Calculated properties

PET-OMAD-S (machine-learned potential) predicts that AlB2P2As in I-4m2 has a lowest ω_opt(Γ) (< 0 if imaginary) of 144.6 cm^-1.
SevenNet-l3i5 (machine-learned potential) predicts that Ba2N in R-3m (+3% biaxial strain in the (0001) plane) has a lowest ω_opt(Γ) (< 0 if imaginary) of 50.53 cm^-1.